Computed values

[PBEsol] CdMnZnTe₃ [No. 44], (010)-oriented surface, d_slab = 4.4 Å: EA = 4.1 eV
[PBEsol] MoSTe, isolated sheet (remark: doubtful): EA = 4.8 eV
[PBE] TiWO₅ [No. 31], (100)-oriented surface, d_slab = 7.6 Å: EA = 4.7 eV
[PBE] orthorhombic perovskite NaTaO₃ [No. 62], (001)-oriented surface, d_slab = 11.1 Å: EA = 3.3 eV
[PBEsol] ordered Hf₀.₅Ti₀.₅O₂ [No. 113], (100)-oriented surface, d_slab = 4.7 Å: EA = 4.1 eV
[WC] SnSiO4, (100) film, about 9 Å thick (on the ordered crystal's own axes), with Se for the outermost O: EA = 4.6 eV
[PBE+D3(BJ)] Janus SnSSe [No. 156], isolated sheet, 3 monolayers (remark: doubtful): EA = 5.7 eV
[PBEsol+D3(BJ)+SOC] GaAs, (110)-oriented surface, d_slab = 12.2 Å: EA = 4.1 eV; vs observed: electron affinity 4.07 eV (single crystal, (110) face, photoelectric threshold minus gap)
[r2SCAN] ordered GeTe₀.₅Se₀.₅, isolated sheet: EA = 3.3 eV
[HSEsol] ordered In₀.₅Ga₀.₅S [No. 31], (100)-oriented surface, d_slab = 7.6 Å: EA = 4.5 eV
[LDA] monoclinic GeAs, isolated sheet, 1 layer thick: EA = 4.0 eV
[PBEsol] TiGe2O6 [C2], (001) surface, 11.6 Å film: EA = 4.9 eV
[PBEsol] ordered GeSe₀.₇₅S₀.₂₅, isolated sheet: EA = 3.4 eV
[PBE] BaSb₂O₆ [No. 162], (112̄0)-oriented surface, d_slab = 5.4 Å: EA = 3.7 eV
[PBE] Nb₂O₅ [No. 11], isolated sheet, 2 monolayers: EA = 6.5 eV; vs observed: Nb2O5 (phase not stated): electron affinity 4.25 eV (from conduction band minimum versus vacuum)
[PBEsol+D3(BJ)] Ga₃NAs₂ [No. 156], (112̄0)-oriented surface, d_slab = 3.7 Å: EA = 3.5 eV